We ran HISS on oxygen vacancy in amorphous indium–tin oxide (In:Sn atomic ratio 9:1) (20 electron-trapping sites sampled, Fermi level at the CBM) (remark: a learned potential made the glass; not checked against measurements) and found that its sites stable in the +2 charge state, as a share of all sites is 95 % and its sites stable in the 0 charge state, as a share of all sites is 5 %.